Computed values

r²SCAN predicts that the (100) facet of A15 niobium-three-tin (space group Pm-3n) (remark: on (100), with the saddle 0.57 eV below the gas) has a H2O dissociation barrier starting from the gas-phase molecule at the r2SCAN level of 0.00 eV.
r²SCAN gives magnesium titanium oxide (Mg2Ti7O15) (space group P2_1/m) an elastic shear modulus of 75 GPa and a tensile modulus of 199 GPa.
r2SCAN+DMFT at 600 K with a fixed double counting, paramagnetic predicts that Ni5Rh6 intermetallic (space group P-1) (double counting: fixed, kelvin: 600) has an energy gap from paramagnetic DMFT of 0.0 eV and a DMFT mass enhancement of 1.50.
r²SCAN gives the (100) facet of GePtS (space group Pca2_1) (remark: on (100), C next to Ge, H to Pt) a CH4 dissociation barrier starting from the gas-phase molecule at the r2SCAN level of 1.052 eV, a dissociation barrier of adsorbed CH4 (r2SCAN) of 1.15 eV, an energy of the CH4 dissociation transition state with the r2SCAN functional of 1.05 eV and a dissociative chemisorption energy of CH4 with fragments on neighbouring sites at the r²SCAN level of -1.17 eV.
r2SCAN+rVV10 gives the (110) surface of VAs (space group P63/mmc) a vacuum work function of 5.08 eV.
r²SCAN predicts that the (010) facet of barium platinum arsenide (BaPtAs2) (space group Cmcm) (slab: large) has a sulfur adsorption energy calculated with the r²SCAN functional of -0.30 eV.
r²SCAN gives Cs2PbTe2 (space group P21/c) a net magnetization of 0.00 μB per atom.
r²SCAN gives Ca2Pd2Al intermetallic (space group C2/c) an average formation energy E_f for a vacancy set of 1.56 eV.
r²SCAN gives the (114) facet of Ca3YPt4 intermetallic (space group I4/mmm) a vacuum work function of 3.05 eV.
r2SCAN+rVV10 gives Cd32GaS24Se8 (space group Cm) (NM calculation) an atomic volume of 25.8 Å³ per atom.
r2SCAN+rVV10 predicts that Ge4S6Si (space group Cc) has a formation energy of -0.30 eV atom⁻¹.
r²SCAN gives the (001) facet of yttrium silicide (YSi3) (space group I4/mmm) a vacuum work function of 2.72 eV.
r2SCAN+rVV10 gives the (012) facet of HfNi3 intermetallic (space group Pmmn) (NM calculation) an E_surf of 2.77 J/m2.
r2SCAN+rVV10, against HSE06's band edges predicts that a N interstitial defect (N_i) in Ag2CdGeSeTe3 (space group Cm) has a defect acceptor level above the valence band edge of 0.62 eV and an ionization energy of the deepest defect level, measured from the nearer band edge of 0.01 eV.
r²SCAN predicts that Al2N4SiZn (space group I-42m) has a formation energy of -1.29 eV atom⁻¹.
the study of a defect in DD-RSH-CAM (in r2SCAN+rVV10's lattice) predicts that a vacant Bi site (VBi) in Bi4GeS7 (space group P-3m1) has a donor ionisation energy E_C − E_D calculated with DD-RSH-CAM of 0.20 eV, an E_A − E_VBM of the defect (DD-RSH-CAM) of 0.84 eV and a deepest defect level from the nearest band edge (DD-RSH-CAM) of 0.20 eV.
r²SCAN gives barium copper silicide (BaCuSi) (space group P6_3/mmc) a bulk elastic modulus of 54 GPa.
r²SCAN gives BiSb7Te12 (space group C2/m) a net magnetization of 0.00 μB per atom.
RPBE predicts that SmMgPd intermetallic (space group P-62m) (remark: −2.61 eV on another face) has a ΔE_O (RPBE) of -2.85 eV.
HSE gives scandium zirconium oxide (Sc2ZrO5) (space group Pnma) a computed minimum vertical gap between the valence and conduction bands of 4.93 eV, a computed band gap including spin-orbit coupling of 4.93 eV, a theoretical density of 4.45 g/cm^3 and a decomposition energy (negative if stable) of 147 meV per atom.
HSE gives Ag8Ga7O16Sb (space group R-3m) a theoretical density of 7.10 g/cm^3 and a decomposition energy (negative if stable) of 118 meV per atom.
r²SCAN predicts that FeB-type HfB (space group Pnma) has a surface formation energy of the most favourable termination of the easiest face at the B-rich extreme of 2.03 J/m2 and a work function of the most stable termination of the lowest-energy surface in the B-rich limit of 3.78 eV.
r2SCAN+rVV10 predicts that the (0001) facet of SrAg intermetallic (space group P6_3/mmc) has an E_surf of 0.33 J/m2.
r²SCAN gives Hf2NbMn3 (space group Amm2) (remark: the magnetic order is undecided) a net magnetization of 0.00 μB per atom.
r²SCAN predicts that CoTi4Se8 (space group C2/m) (remark: the magnetic order is undecided) has a largest site-resolved magnetic moment of 1.90 μ_B, a volume magnetization μ_0M of 0.06 T, a spin polarization ratio at the Fermi energy (absolute value) of 28 % and a magnetic energy difference ΔE = E_other − E_FM (lowest-energy other order) of 3 meV per magnetic atom.
r²SCAN gives the (010) facet of zirconium indium nitride (Zr3InN) (space group Cmcm) an E_surf of 1.76 J/m2.
r²SCAN gives the (201) facet of hafnium cobalt silicide (HfCoSi) (space group Pnma) an E_surf of 2.42 J/m2.
GGA-PBEsol predicts that a Ni interstitial defect (Ni_i) in indium aluminum oxide (InAlO2) (space group R-3m) has a relaxation volume of one Ni interstitial of 18.1 Å^3 and a change in the cell's net magnetic moment due to a single nickel interstitial of 0.00 μ_B.
r²SCAN predicts that the (0001) facet of hafnium zirconium nitride (Hf2Zr6N) (space group P-3m1) has an E_surf of 1.94 J/m2.
HSE gives Mg5S4Se (space group R-3m) a formation energy of -1.54 eV atom⁻¹.
r²SCAN gives the (110) facet of mercury beryllium sulfide (HgBeS2) (space group I-42d) an E_surf of 0.41 J/m2.
r²SCAN gives the (010) facet of mercury zinc telluride (HgZn2Te3) (space group Cc) (remark: on (010), next to Hg and Te) a H2 dissociation barrier starting from the gas-phase molecule at the r2SCAN level of 1.232 eV, a dissociative chemisorption energy of H2 with fragments on neighbouring sites at the r²SCAN level of 0.95 eV and an energy of the H2 dissociation transition state with the r2SCAN functional of 1.23 eV.